DFT results

We ran r²SCAN+rVV10 on the reaction Ga* + 3 F* + 2 HBr(g) → Ga vacancy + GaFBr2(g) + 2 HF(g) at a top Ga atom (originally bonded to 5 F) on GaF3(01-12), fivefold site (2.01 nm² cell) (remark: this method missed its lab check on which materials etch) and found that its overall reaction energy per atom removed is 3.67 eV.

When the reaction Zr* + 4 F* + 4 Sn(acac)2(g) → Zr vacancy + Zr(acac)4(g) + 4 SnF(acac)(g) at a top Zr atom (originally bonded to 6 F; already out on the surface, 6.4 Å from its lattice site) on surface-fluorinated monoclinic ZrO2(-111) (F coverage: 18.0 atoms/nm²) (in a rebuilt form of the surface, 1.33 nm² cell) is calculated with HSE06-D3(BJ)//r²SCAN+rVV10 (remark: r2SCAN+rVV10 missed its lab check on which materials etch; the surface has many rebuilt forms, and lower ones may exist; the surface is metastable, as it has a lower form), the overall reaction energy per atom removed is 1.72 eV.

When the reaction Y* + 3 F* + 2 HCOOH(g) → Y vacancy + YF(HCOO)2(g) + 2 HF(g) at a top Y atom (originally bonded to 8 F) on (010) surface of YF3 (1.66 nm² cell) is calculated with rev-vdW-DF2//r²SCAN+rVV10 (remark: r2SCAN+rVV10 missed its lab check on which materials etch), the overall reaction energy per atom removed is 5.12 eV.

When the etch reaction SrF2(s) + HBr(g) → SrFBr(g) + HF(g) of SrF2 bulk phase (space group Fm-3m) is calculated with r²SCAN+rVV10, the overall reaction energy per atom removed is 4.17 eV.

We ran HSE06-D3(BJ)//r²SCAN+rVV10 on the etch reaction PbF2(s) + pyridine(g) → PbF2(py)(g) (py = pyridine) of PbF2 bulk phase (space group Fm-3m) (remark: only r2SCAN+rVV10 has a lab check's verdict) and found that its overall reaction energy per atom removed is 1.53 eV.

When the reaction Al* + 3 F* + 2 NMe3(g) → Al vacancy + AlF3(NMe3)2(g) at a top Al atom (originally bonded to 3 F and 3 O) on fluorinated α-Al2O3 (0001) surface with an F coverage of 10.2 nm⁻² (in a rebuilt form of the surface, 1.37 nm² cell) is calculated with ωB97M-V//r²SCAN+rVV10 (remark: not checked against measurements; the surface has many rebuilt forms, and lower ones may exist), the overall reaction energy per atom removed is 1.54 eV.

We ran ωB97M-V//r²SCAN+rVV10 on the reaction Hf* + 4 F* + 4 CF3COOH(g) → Hf vacancy + Hf(CF3COO)4(g) + 4 HF(g) at a top Hf atom (originally bonded to 6 F) on HfF4(100) (1.52 nm² cell) (remark: r2SCAN+rVV10 missed its lab check on which materials etch) and found that its overall reaction energy per atom removed is 4.21 eV.

When the reaction Hf* + 4 F* + 3 SiH4(g) → Hf vacancy + HfH3F(g) + 3 SiH3F(g) at a top Hf atom (originally bonded to 6 F) on amorphous HfOF2 (1.39 nm² cell) is calculated with r²SCAN+rVV10 (remark: this method missed its lab check on which materials etch; one site of one small amorphous model), the overall reaction energy per atom removed is 6.47 eV.